Computed values

## GaZn₂Ag₈ in C2/m, monoclinic
r2SCAN meta-GGA results
optical dielectric constant (real part, 633 nm): -18
optical dielectric constant (imaginary part, 633 nm): 6.8

## Hf2TaNi in P4/mmm
r2SCAN meta-GGA results
optical dielectric constant (real part, 633 nm): -11
optical dielectric constant (imaginary part, 633 nm): 28

## RuAcPN in P4/nmm, tetragonal
r2SCAN meta-GGA results
optical dielectric constant (real part, 633 nm): 8.0
optical dielectric constant (imaginary part, 633 nm): 5.8

## Y2IrInC in P4/mmm
r2SCAN meta-GGA results
optical dielectric constant (real part, 633 nm): 0.01
optical dielectric constant (imaginary part, 633 nm): 16

## SrCaSbF2 in I4mm
r2SCAN meta-GGA results
optical dielectric constant (real part, 633 nm): -0.81
optical dielectric constant (imaginary part, 633 nm): 0.31

## In₂ZnSr₂ in Amm2, orthorhombic
r2SCAN meta-GGA results
optical dielectric constant (real part, 633 nm): -5.2
optical dielectric constant (imaginary part, 633 nm): 9.4

## Sc2AuSn in I4/mmm
r2SCAN meta-GGA results
optical dielectric constant (real part, 633 nm): 3.2
optical dielectric constant (imaginary part, 633 nm): 9.3

## Rh₆MoTi in P4/mmm, tetragonal
r2SCAN meta-GGA results
optical dielectric constant (real part, 633 nm): -2.8
optical dielectric constant (imaginary part, 633 nm): 54

## Mo₂ThSi₂C in P4/mmm, tetragonal
r2SCAN meta-GGA results
optical dielectric constant (real part, 633 nm): -0.76
optical dielectric constant (imaginary part, 633 nm): 23

## GaZnFeMn in I4̄m2, tetragonal
r2SCAN meta-GGA results
optical dielectric constant (real part, 633 nm): -0.84
optical dielectric constant (imaginary part, 633 nm): 16

## G-phase Al₁₆Ni₇Zr₆
r2SCAN meta-GGA results
optical dielectric constant (real part, 633 nm): 4.4
optical dielectric constant (imaginary part, 633 nm): 27

## V2Ru5P in Pbam
r2SCAN meta-GGA results
optical dielectric constant (real part, 633 nm): 13
optical dielectric constant (imaginary part, 633 nm): 48

## ordered YPt₂In₀.₅Al₀.₅ in P3̄m1, trigonal
r2SCAN meta-GGA results
optical dielectric constant (real part, 633 nm): -3.8
optical dielectric constant (imaginary part, 633 nm): 13

## TbPdGe2 in Immm
r2SCAN meta-GGA results
optical dielectric constant (real part, 633 nm): 1.3
optical dielectric constant (imaginary part, 633 nm): 20

## SrCaCd2Pb2 in P3m1
r2SCAN meta-GGA results
optical dielectric constant (real part, 633 nm): 14
optical dielectric constant (imaginary part, 633 nm): 52

## AuNiLa₂ in Pmn2₁, orthorhombic
r2SCAN meta-GGA results
optical dielectric constant (real part, 633 nm): -6.6
optical dielectric constant (imaginary part, 633 nm): 19